formula & symmetry & method & result \\
\hline
tetragonal Pb$_4$NiIr & No. 123 & HSE06 hybrid DFT & calculated bandgap 0.00 eV \\
YAuAgGa & Imm2 & HISS & average volume per atom 19.6 Å³ per atom \\